{"formula": "Pt2Sn3 (10-11) surface", "sg": "R-3c, #167", "case": "11.1-Å-thick slab", "xc": "LDA", "work function [eV]": 4.5}
{"formula": "Ga3PAs2 (010) surface", "sg": "Cmc2_1, #36", "case": "10.2-Å-thick slab", "xc": "optB88-vdW", "remark": "doubtful: it includes the strain energy of another functional's geometry", "surface energy [J/m²]": 0.6}
{"formula": "Lu2Ir2O7", "sg": "Fd-3m, #227", "xc": "PBEsol", "density of states within about 0.4 eV of the Fermi level [states/eV per atom]": 0.450}
{"formula": "SrB2MnO6", "sg": "R-3, #148", "case": "neutral interstitial Mn, 40-atom supercell, referenced to the pure elements", "xc": "r²SCAN+rVV10", "remark": "doubtful: it includes the strain energy of another functional's geometry", "formation energy [eV]": 1.0}
{"formula": "Ba3Au (11-20) surface", "sg": "R-3m, #166", "case": "6.9-Å-thick slab", "xc": "r2SCAN", "density of states within about 0.2 eV of the Fermi level [states/eV per atom]": 1.353}
{"formula": "Zn3Hg5Se4Te4", "sg": "P1, #1", "xc": "PBEsol", "volume [Å³ per atom]": 29}
{"formula": "TaFe2Pt", "sg": "I-4m2, #119", "xc": "HSEsol", "density of states within about 0.2 eV of the Fermi level [states/eV per atom]": 0.358, "spin polarisation near the Fermi level [%]": -36.08, "largest spin moment on one atom [μB]": 2.913}
{"formula": "W3Ag2 (001) surface", "sg": "C2/m, #12", "case": "7.9-Å-thick slab", "xc": "PBEsol", "work function [eV]": 4.4}
{"formula": "W4MoS7Se3", "sg": "Cm, #8", "xc": "PET-OMat-S+D3(BJ) (machine-learned potential)", "bulk modulus [GPa]": 57}
{"formula": "Cu2ZnSiS4", "sg": "Pc, #7", "case": "Ge-for-Si substitution, substituted fraction x = 1/4", "xc": "PBEsol", "substitution energy [eV]": 0.9}
{"formula": "trigonal LaF3", "case": "Se-for-F substitution (next to 8 F and 4 La), substituted fraction x = 1/18", "xc": "HSE06", "lattice constant a [Å]": 7.420, "lattice constant c [Å]": 7.648, "mean distance from the doped site to its 12 nearest neighbours [Å]": 2.990, "change in volume per atom [%]": 7.229}
{"formula": "Y2MnCuC", "sg": "P4/mmm, #123", "case": "neutral Cu vacancy, 30-atom supercell, referenced to the pure elements", "xc": "r²SCAN+rVV10", "remark": "not the ground state", "formation energy [eV]": 1.1}
{"formula": "La2PtAs2", "sg": "P63/mmc", "case": "(10-10) surface, 15.0 Å film", "xc": "r2SCAN", "mean distance to the nearest neighbour [Å]": 2.834, "distance between the film's outermost nuclei [Å]": 13.57, "shortest distance between two atoms [Å]": 2.415}
{"formula": "InGa5Te4S2", "sg": "Cm", "case": "sheet, 2 layers", "xc": "r²SCAN+D3(BJ)", "hole mass (harmonic mean over directions) [m_e]": 1.677}
{"formula": "Ag3ScAl2O6", "sg": "C2/m", "xc": "PBEsol", "shear modulus (Hill average) [GPa]": 54.70, "Young's modulus (Hill average) [GPa]": 147.1, "highest zone-centre vibration of the computed cell [cm⁻¹]": 674.6, "median energy of the optical transitions [eV]": 4.898, "energy of mixing from AgAlO2 and AgScO2 in the R-3m structure [meV/atom]": 25.89, "Poisson's ratio (Hill average)": 0.344}
{"formula": "ScTeI", "sg": "Pmmn, #59", "case": "2D sheet, 2-layer", "xc": "PET-MAD-S 1.6+D3(BJ) (machine-learned potential)", "cleavage energy [J/m²]": 0.2}